Computed values

diamond cubic silicon, C interstitial, charge state q = 0 by r2SCAN + T-matrix and Boltzmann transport (remark: this method missed its lab check; rough, as it's largely extrapolated to long waves; rough, as its electronic state depends on the k-points; rough, as an atom is too loosely held to be harmonic) => phononic thermal conductivity at 300 K with 1 × 10²¹ defects per cubic centimetre 23.0 W m-1 K-1